## MgCdSeS (P3m1)
r2SCAN+rVV10 results
volume: 25.4 Å³ per atom